When NaLi2Se2S7 [Imm2] is calculated with PBEsol+D3(BJ) (remark: doubtful: it includes the strain energy of another functional's geometry), the ΔE_mix vs. Imm2 NaLi₂Se₉ and Imm2 NaLi₂S₉ is 7.822 meV per atom.